First-principles data

Calculations on MgMnMo₂N₄ (112̄0) (#164) (7.1 Å thick film) with SevenNet-l3i5 (machine-learned potential) yield a surface energy per unit area of 2.0 J m-2.
Calculations on the (11-20) surface of BaHfO2 (R3m) (5.5 Å film) with SevenNet-0 (machine-learned potential) yield a surface energy per unit area of 0.0 J m-2.
Calculations on PtRu₂ (0 0 1) (#71) (16.3 Å thick film) with DFT-PBEsol yield a surface energy per unit area of 3.6 J m-2.
With DFT-PBEsol, we obtain for the (11-20) surface of Li2Mg4CoAu (R-3m) (6.8 Å film) a surface energy per unit area of 1.0 J m-2.
Calculations on the (010) surface of CoNiGeSi (Pmn21) (16.0 Å film) with DFT (r2SCAN) (remark: doubtful: it includes the strain energy of another functional's geometry) yield a surface energy per unit area of 2.3 J m-2.
With PET-MAD-S 1.6 (machine-learned potential), we obtain for ordered AlP₀.₅Sb₀.₅ (112̄0) (#160) (6.2 Å thick film) a surface energy per unit area of 0.7 J m-2.
Calculations on the (1 1 0) surface plane of Na₃Bi (sodium bismuthide) (#225) (10.7 Å thick film) with MS2 (remark: doubtful: it includes the strain energy of another functional's geometry) yield a surface energy per unit area of 0.4 J m-2.
Calculations on CuPt-ordered GaAs₀.₅Sb₀.₅ (112̄0) (8.5 Å thick film) with DFT (LDA) (remark: doubtful: it includes the strain energy of another functional's geometry) yield a surface energy per unit area of 0.7 J m-2.
Calculations on the (010) surface of Al4AsSb3 (Cm) (10.7 Å film) with DFT (LDA) (remark: doubtful: it includes the strain energy of another functional's geometry) yield a surface energy per unit area of 0.7 J m-2.
Calculations on phenacite-type germanium nitride (0001) (4.7 Å thick film) with DFT-PBE yield a surface energy per unit area of 2.0 J m-2.
Experiment gives SiO2 (phase not stated) a mean surface energy of 0.3 J/m². With MACE-MPA-0 (machine-learned potential), we obtain for the (1 1 0) surface plane of orthorhombic tridymite (silica) (#20) (13.1 Å thick film) a surface energy per unit area of 1.7 J m-2.
Calculations on monoclinic arsenic telluride (1 0 0) (13.9 Å thick film) with DFT-PBE yield a surface energy per unit area of 0.0 J m-2.